First-principles data

Within r2SCAN+U, tetragonal Cu1 Mg30 O32 Sr1 in P4/mmm is found to have an electrons per atom (filled shells, Cu 3d) of 9.2, a band centre from the valence band top (filled shells, Cu 3d) of -3.57 eV, an electrons per atom (filled shells, O 2p) of 5.5 and a band centre from the valence band top (filled shells, O 2p) of -2.56 eV.
Within r2SCAN+rVV10, monoclinic Bi2 K3 Sc1 Se6 in C2/m is found to have an electrons per atom (filled shells, K 3p) of 6.0, a band centre from the valence band top (filled shells, K 3p) of -13.44 eV, an electrons per atom (filled shells, Bi 6s) of 2.0, a band centre from the valence band top (filled shells, Bi 6s) of -9.85 eV, an electrons per atom (filled shells, Bi 6p) of 2.2 and an electrons per atom (filled shells, Sc 3d) of 1.5.
Ra2CuTeO6 in C2/m was studied in r2SCAN+U, where its electrons per atom (filled shells, O 2p) equals 5.2 and its band centre from the valence band top (filled shells, O 2p) equals -2.04 eV.
Cu6OF11 in P1 was studied in DFT-r2SCAN, where its electrons per atom (filled shells, Cu 3d) equals 9.1, its band centre from the valence band top (filled shells, Cu 3d) equals -2.23 eV, its electrons per atom (filled shells, O 2p) equals 5.0, its band centre from the valence band top (filled shells, O 2p) equals -2.53 eV, its electrons per atom (filled shells, F 2p) equals 5.7 and its band centre from the valence band top (filled shells, F 2p) equals -4.47 eV.
monoclinic Fr1 Sb2 in C2/m was studied in r2SCAN+rVV10, where its electrons per atom (filled shells, Sb 5s) equals 1.8, its band centre from the valence band top (filled shells, Sb 5s) equals -9.06 eV, its electrons per atom (filled shells, Sb 5p) equals 3.5 and its band centre from the valence band top (filled shells, Sb 5p) equals -2.43 eV.
Within r2SCAN+rVV10, Rb3KTh2Te6 in C2/m is found to have an electrons per atom (filled shells, Rb 4p) of 6.0, a band centre from the valence band top (filled shells, Rb 4p) of -10.99 eV, an electrons per atom (filled shells, K 3p) of 6.0, a band centre from the valence band top (filled shells, K 3p) of -13.11 eV, an electrons per atom (filled shells, Th 6d) of 2.4 and an electrons per atom (filled shells, Th 5f) of 0.6.
Within r2SCAN+rVV10, orthorhombic Bi3 Sc4 Te1 in Cmmm is found to have an electrons per atom (filled shells, Sc 3d) of 1.8, a band centre from the Fermi level (filled shells, Sc 3d) of -2.59 eV, an electrons per atom (filled shells, Bi 6s) of 1.7, a band centre from the Fermi level (filled shells, Bi 6s) of -11.45 eV, an electrons per atom (filled shells, Bi 6p) of 4.0 and a band centre from the Fermi level (filled shells, Bi 6p) of -2.92 eV.
Within DFT-r2SCAN, cubic Al1 Co1 Ir1 V1 in F$\bar{4}$3m is found to have an electrons per atom (filled shells, Al 3p) of 2.6 and a band centre from the Fermi level (filled shells, Al 3p) of -4.02 eV.